Simulation summary

[GGA-PBE] GaInNAs (Pm), -0.5% uniaxial strain along [010]: electronic density of states near the Fermi level (within about 0.2 eV) = 0.109 states/eV per atom
[r²SCAN] Zn2Hg2CdS5 (Imm2), -0.75% biaxial strain in the (010) plane: lattice parameter a = 3.972 angstrom, b = 20.49 angstrom, lattice parameter c = 5.631 angstrom, D_calc = 5.832 g/cm^3, mean distance to the closest neighbouring atom = 2.410 angstrom, distance from mercury to the closest atom in its first coordination shell = 2.543 angstrom
[r²SCAN] SnHgAu2 (P-6m2), at 2 GPa: electronic density of states near the Fermi level (within about 0.4 eV) = 0.328 states/eV per atom
[GGA-PBE] NbTaLi2O6 (R3): theoretical band gap Eg = 4.10 eV
[GGA-PBE] NiMn3Hf2 (P6_3/mmc): cell volume per atom = 13.9 Å³ per atom
[PET-OMat-S (machine-learned potential)] RhRu5 (C2/m), +0.8% biaxial strain in the (001) plane: strain energy per atom = 3.557 meV per atom, avg. in-plane stress (+ = tension) = 5.033 GPa
[GGA-PBE] Nb5Hf3C2N6 (Amm2), +2% biaxial strain in the (001) plane, other dimensions held: electronic density of states near the Fermi level (within about 0.4 eV) = 0.374 states/eV per atom, strain energy per atom = 17.62 meV per atom, avg. in-plane stress (+ = tension) = 11.98 GPa
[GGA-PBEsol] Cd2MgTe3 (P3m1), -2.4% uniaxial strain along [11-20]: average transverse strain = 0.810 %
[GGA-PBE] BiMgLi2 (P4/mmm): lattice parameter a = 4.395 angstrom, lattice parameter c = 4.398 angstrom, D_calc = 4.831 g/cm^3, mean distance to the closest neighbouring atom = 3.108 angstrom
[GGA-PBE] hexagonal close-packed Ti, +1% biaxial strain in the (0001) plane (remark: without LO-TO splitting): top zone-centre optical mode = 186 cm⁻¹
[GGA-PBEsol] NbTaK2O6 (P4/mmm), at 2 GPa (remark: doubtful): electron effective mass = 0.39 m_e
[r2SCAN+D3(BJ)] MnC2O6 (P2_1/c), spins ferromagnetic: largest atomic spin magnetic moment = 2.999 μB
[PBE+D3(BJ)] HfSSe (P3m1), +4.5% uniaxial strain along [0001], other dimensions held: theoretical minimum vertical band gap = 1.575 eV
[GGA-PBEsol] ordered In0.8Al0.2P (Cm), -2.25% uniaxial strain along [010], other dimensions held: harmonic average of the effective mass of holes over crystal directions = 0.187 m_e, strain energy per atom = 4.975 meV per atom, uniaxial stress (+ tensile, − compressive) = -2.925 GPa
[PBE+D3(BJ)] InGa3Se2S2 (P3m1), +2% biaxial strain in the (0001) plane: strain along the (0001) plane normal = -1.203 %
[PBE0@PBE] Si2GeO6 (C222), -1.5% biaxial strain in the (100) plane: theoretical minimum vertical band gap = 7.295 eV
[MACE-MPA-0 (machine-learned potential)] PbSc2SrO6 (P4/mmm): bulk modulus B = 125 GPa
[TPSS] MgGeTi2O6 (R3): harmonic average of the effective mass of holes over crystal directions = 6.088 m_e
[HSE] ordered In0.25Al0.75As (Cm), -2% uniaxial strain along [001]: theoretical band gap Eg = 1.90 eV
[GGA-PBEsol] Sc3Y2N5 (C2/m), -3% uniaxial strain along [100]: cell volume per atom = 12.2 Å³ per atom
[PBE+D3(BJ)] SnTe (R-3m): D_calc = 6.350 g/cm^3, mean distance to the closest neighbouring atom = 2.951 angstrom, lattice parameter a = 4.319 angstrom, lattice parameter c = 23.92 angstrom, mean distance d_avg of the 6 nearest atoms from the Sn site = 3.104 angstrom; vs experiment: SnTe (cubic, Fm-3m): density 6.45 g/cm³
[WC] MgAg2 (Immm), -1.5% uniaxial strain along [001]: electronic density of states near the Fermi level (within about 0.2 eV) = 0.289 states/eV per atom, mean Fermi speed = 12.40 10⁵ m/s
[GGA-PBEsol] NbNO5 (P4/nmm): static dielectric constant κ = 38.2
[PBE+D3] SnCdCs2Br5Cl (Amm2): cell volume per atom = 35.6 Å³ per atom